DFT results

1. rock-salt RbF [Fm-3m], (001) surface, 14.4 Å film: DFT (PBE) electron affinity χ 0.82 eV
2. ordered WS1.5Se0.5 [Pm, #6], two-dimensional (2D) nanosheet, 2 monolayers: PBE+D3(BJ) (remark: doubtful) electron affinity χ 3.51 eV
3. ferroelectric lithium niobate(11-20) surface, thickness t = 7.7 Å: DFT (PBEsol) electron affinity χ 4.32 eV [experiment: LiNbO3 (R3c): electron affinity 1.5 eV]
4. rock-salt silver iodide(110) surface, thickness t = 10.6 Å: DFT (PBEsol) electron affinity χ 4.64 eV
5. KCNS(010) surface [Pbcm, #57], thickness t = 13.1 Å: DFT (PBEsol) electron affinity χ 1.90 eV
6. InBP2, (11-20) film, about 7 Å thick (on the ordered crystal's own axes), with Sb for the outermost P: DFT (PBEsol) electron affinity χ 4.31 eV
7. PbSnSSe [R3m], (11-20) surface, 4.2 Å film: r2SCAN meta-GGA electron affinity χ 3.28 eV
8. wurtzite indium antimonide(11-20) surface [P63mc, #186], thickness t = 11.7 Å: r2SCAN+rVV10 electron affinity χ 3.99 eV [experiment: InSb (cubic, F-43m): electron affinity 4.59 eV]